DFT results

hexagonal Y3MnAl3Si2 (space group #189) | DFT (PBEsol) (remark: not the ground state) | unit-cell edge length a: 6.825 Å | unit-cell parameter c: 4.170 Å | density ρ: 4.529 g/cc | mean distance to the closest neighbouring atom: 2.705 Å | shortest nearest-neighbor distance: 2.630 Å